Simulation summary

When K2NiP2 [Cmcm] is calculated with HSE06, the total magnetic moment per atom is 0.00 μB per atom.
When MnFeGa [P63/mmc] is calculated with r²SCAN, the total magnetic moment per atom is 2.00 μB per atom.
When CaDy₄Zn₅ [P4/mmm] is calculated with r²SCAN (remark: 4f moments left out), the total magnetic moment per atom is 0.00 μB per atom.
When Mg₂In₃CrS₈ [R-3m] is calculated with r²SCAN, the total magnetic moment per atom is 0.00 μB per atom.
We ran r²SCAN on NaSc₂S₃ [C2/m] and found that its total magnetic moment per atom is 0.00 μB per atom.
Experiment gives ZnO (P63mc) a saturation moment per atom of 0.0045 μB (298 K, defect-induced, 480 nm sputtered oxygen-tuned film; thicker films diamagnetic, SQUID magnetometry). We ran HSE06 on wurtzite zinc monoxide and found that its total magnetic moment per atom is 0.00 μB per atom.
When KIn₅S₈ [C2/m] is calculated with r2SCAN+rVV10, the total magnetic moment per atom is 0.00 μB per atom.
We ran r²SCAN on Gd₅Te₇ [C2/m] (remark: the magnetic order is undecided) and found that its total magnetic moment per atom is 0.59 μB per atom.
When Sc₆S₅ [C2/m] is calculated with r²SCAN, the total magnetic moment per atom is 0.00 μB per atom.
When NbV3O8 [Cm] is calculated with HSE06, the total magnetic moment per atom is 0.00 μB per atom.
We ran r2SCAN+U on SrCuMg₁₄O₁₆ [Pmmm] and found that its total magnetic moment per atom is 0.00 μB per atom.
When Sr2YAg5S6 [C2/m] is calculated with r²SCAN, the total magnetic moment per atom is 0.00 μB per atom.
When orthorhombic zinc monoarsenide is calculated with r²SCAN, the total magnetic moment per atom is 0.00 μB per atom.
When CaTi₂SnO₆ [Amm2] is calculated with r²SCAN, the total magnetic moment per atom is 0.00 μB per atom.
We ran r²SCAN on ZrAl3-type Pd₃In [I4/mmm] and found that its total magnetic moment per atom is 0.00 μB per atom.
When CuGe2As3 [Cc] is calculated with vdW-DF-cx, the total magnetic moment per atom is 0.00 μB per atom.
We ran r²SCAN on FeAl6 [Cmcm] and found that its total magnetic moment per atom is 0.00 μB per atom.
We ran r²SCAN on Ta₂Ru₃Pd₃ [Pmmm] and found that its total magnetic moment per atom is 0.00 μB per atom.
Experimentally, GdZn (Pm-3m) has a saturation moment per atom of 3.35 μB (CsCl type). We ran r²SCAN on GdZn [Pm-3m] and found that its total magnetic moment per atom is 3.87 μB per atom.
When Li2(OH)I [Pnma] is calculated with HSE06+D3, the total magnetic moment per atom is 0.00 μB per atom.
We ran r²SCAN on In5P3Te3 [Cm] and found that its total magnetic moment per atom is 0.00 μB per atom.
We ran r²SCAN on Ba2CaMoO6 [Fm-3m] and found that its total magnetic moment per atom is 0.00 μB per atom.
When Sb4P3S [Pm] is calculated with r2SCAN+rVV10, the total magnetic moment per atom is 0.00 μB per atom.
We ran HSE06 on LuAl(BO₃)₂ [R-3] and found that its total magnetic moment per atom is 0.00 μB per atom.